First-principles data

Within GGA-PBEsol, perovskite KNiF3 [Pm-3m] is found to have a largest local spin magnetic moment μ_spin of 1.500 μ_B. Experimentally, KNiF3 (Pm-3m) has an ordered moment of 2.2 μB (perovskite, for Ni).

Within PBE0, EuHCl [P4/nmm] (+0.5% uniaxial strain along [110]) is found to have a largest local spin magnetic moment μ_spin of 6.815 μ_B.

Within r²SCAN, MnZrO3 [R3c, #161] is found to have a largest local spin magnetic moment μ_spin of 4.465 μ_B.

LiFeSn2O6 [R3, #146] (uud spin arrangement) was studied in PBEsol+U, where its largest local spin magnetic moment μ_spin equals 4.353 μ_B and its relative energy ΔE (FM start = 0) equals -0.737 meV per Fe atom.

Within LDA, Fe [Fm-3m, #225] (+1.5% strain along [111], no Poisson relaxation) (remark: doubtful) is found to have a largest local spin magnetic moment μ_spin of 0.000 μ_B. When unstrained Fe (γ (fcc), Fm-3m) is measured, the ordered moment is 0.7 μB (for Fe, approximate, metastable γ-Fe at low temperature).

Within r²SCAN, FeTaNbO6 [Cm] (spins up-up-down) is found to have a largest local spin magnetic moment μ_spin of 3.644 μ_B and a relative energy ΔE (FM start = 0) of 3.303 meV per Fe atom.

Within HSE06, SrMnSn [P4/nmm, #129] (at p = 0.5 GPa) is found to have a largest local spin magnetic moment μ_spin of 4.321 μ_B.

LaCmBr3Cl3 [P-6] was studied in optB86b-vdW+U, where its largest local spin magnetic moment μ_spin equals 6.881 μ_B.